compound; space group; method; remark; result
ScMgIrPd; No. 99; r2SCAN meta-GGA; -; "average atomic basin volume of scandium from Bader analysis 9.8 Å^3; average atomic basin volume of magnesium from Bader analysis 5.3 Å^3; average atomic basin volume of iridium from Bader analysis 25.7 Å^3; average atomic basin volume of palladium from Bader analysis 23.8 Å^3"
BaY2In2; P4/mbm; r2SCAN meta-GGA; -; "average atomic basin volume of barium from Bader analysis 30.2 Å^3; average atomic basin volume of yttrium from Bader analysis 20.5 Å^3; average atomic basin volume of indium from Bader analysis 41.8 Å^3"
Ti₄PdN₂; No. 63; r2SCAN meta-GGA; -; "dNN(Ti–N) 2.07 Å; dNN(Ti–Pd) 2.53 Å"
YCrTeO₆; No. 163; r2SCAN+U; -; "∂Eg/∂p 20.7 meV/GPa; calculated derivative of the band gap with respect to ln V -3.25 eV; calculated hydrostatic deformation potential of the lowest direct gap (dE/d ln V) -1.62 eV; volume scaling exponent of the magnetic moment 0.12; B 157 GPa"
C₄H₁₀N₄Si; No. 4; HSE06 hybrid DFT; -; "calculated direct gap Eg^dir 6.83 eV; calculated band gap with SOC 6.82 eV"
CsK₂VSe₄; No. 121; r2SCAN+rVV10; -; "Cs-site Vzz -6.78 ×10²¹ V/m²; asymmetry parameter of the electric field gradient at Cs 0.00; size of the Cs NMR quadrupolar coupling CQ 0.562 MHz; highest NQR transition frequency for Cs 0.120 MHz; K-site Vzz 3.27 ×10²¹ V/m²; asymmetry parameter of the electric field gradient at K 0.00"
PmAlH₆; No. 166; r2SCAN meta-GGA; 4f levels left out; "energy above the hull (EAH) 0.0 meV per atom; calculated density 4.09 g/cm^3"
BaCu₂GeS₄; No. 121; r2SCAN meta-GGA; -; energy spacing of the two uppermost valence bands 0.69 eV
ZrVCo; No. 74; r2SCAN meta-GGA; -; "small-sphere absorption in water over the 400–700 nm range 11 μm²/μm³; small-sphere absorption in water over the 700–1350 nm range 3.2 μm²/μm³"
NaAlH₂; No. 6; r2SCAN with spin–orbit coupling; -; "spin splitting of the valence band 0.00 meV; conduction-electron spin splitting 0.00 meV"
CoNi₂Pd; No. 123; r2SCAN meta-GGA; -; "⟨q_Bader⟩(Co) 0.18 e; ⟨q_Bader⟩(Ni) 0.03 e; ⟨q_Bader⟩(Pd) -0.24 e"
C₆H₁₀EuN₃O₁₁P₂; No. 15; r2SCAN+rVV10; -; hole effective mass along [010] 18 m_e
Rb₅Au₂Te; No. 140; r2SCAN meta-GGA; -; "number of electrons in occupied 5p states per Te atom 5.3; DOS-weighted average of E − EF over occupied Te 5p states -2.72 eV"
Th₂Ag; No. 140; r2SCAN meta-GGA; -; "450 nm reflectance 75 %; 550 nm reflectance 75 %; 633 nm reflectance 74 %; 650 nm reflectance 74 %"
Fe₂RhPt₂; No. 12; r2SCAN meta-GGA; -; "number of electrons in occupied 3d states per Fe atom 6.5; DOS-weighted average of E − EF over occupied Fe 3d states -3.53 eV; number of electrons in occupied 4d states per Rh atom 8.4; DOS-weighted average of E − EF over occupied Rh 4d states -2.61 eV; number of electrons in occupied 5d states per Pt atom 9.0; DOS-weighted average of E − EF over occupied Pt 5d states -3.71 eV"
TeSe₂; No. 65; r2SCAN+rVV10; -; "450 nm reflectance 48 %; 550 nm reflectance 57 %; 633 nm reflectance 53 %; 650 nm reflectance 53 %"
PbZn2(BO3)2; Pccn; r2SCAN meta-GGA; -; enthalpy of formation -2.04 eV atom⁻¹
Na2Tl3Br5; C2/m; r2SCAN+rVV10; -; "⟨q_Bader⟩(Na) 0.88 e; ⟨q_Bader⟩(Tl) 0.66 e; ⟨q_Bader⟩(Br) -0.75 e"
CaY₅; No. 38; r2SCAN meta-GGA; -; "stiffness coefficient c44 23.0 GPa; stiffness coefficient c55 23.6 GPa; stiffness coefficient c66 23.7 GPa"
Na₃Ba₂PaTe₆; No. 12; r2SCAN+rVV10; -; "average atomic basin volume of sodium from Bader analysis 10.8 Å^3; average atomic basin volume of barium from Bader analysis 28.9 Å^3; average atomic basin volume of protactinium from Bader analysis 22.5 Å^3; average atomic basin volume of tellurium from Bader analysis 52.9 Å^3"
Nb₂Pd₂Pt; No. 71; r2SCAN meta-GGA; -; "reflection dip wavelength λ_dip 480 nm; reflectivity at the bottom of the spectral dip 50 %"
CaSn₄Se₆; No. 1; r2SCAN+rVV10; -; "energy above the hull (EAH) 118 meV per atom; cohesive energy Ec 3.62 eV atom⁻¹; calculated density 5.24 g/cm^3; formation enthalpy with spin-orbit coupling -0.682 eV atom⁻¹"
monoclinic VTe2; C2/m; r2SCAN+rVV10; -; "plasma energy ħω_p 2.51 eV; r.m.s. Fermi speed 3.46 ×10⁵ m/s; electrical resistivity times electron MFP 33.6 ×10⁻¹⁶ Ω m²; smallest intraband plasma frequency 1.97 eV; largest intraband plasma frequency 3.12 eV; resistivity–mean free path product along the best axis 21.9 ×10⁻¹⁶ Ω m²"
BaNiRuAs₂; No. 119; r2SCAN meta-GGA; -; "Ba 5d projected DOS at the Fermi level (states/eV per Ba atom) 0.64; Ni 3d projected DOS at the Fermi level (states/eV per Ni atom) 0.67; Ru 4d projected DOS at the Fermi level (states/eV per Ru atom) 1.09; As 4s projected DOS at the Fermi level (states/eV per As atom) 0.028; As 4p projected DOS at the Fermi level (states/eV per As atom) 0.41"